Computed values

tetragonal InTi (space group P4/mmm) (+1.5% strain applied along the [100] axis) was studied in PBEsol, where its atomic volume equals 18.4 Å³ per atom.

Within PET-OMAD-S (machine-learned potential), tetragonal Al2GaPAs2 (space group I-4m2) (under biaxial strain of +1% in the (001) plane) is found to have an elastic strain energy of 1.390 meV/atom and an average in-plane stress (tensile positive) of 1.011 GPa.

orthorhombic RuMoSiGe (space group Pmm2) was studied in PBEsol (remark: doubtful: it includes the strain energy of another functional's geometry), where its formation energy from the elements equals -0.26 eV per atom.

Within PBE, orthorhombic Zr2HfO6 (space group Immm) is found to have an elastic Debye temperature θD of 557.3 K.